Calculations on cubic potassium ferrite (cell parameters taken from KAlO2) with PBEsol yield a magnetization M of 0.62 μB per atom.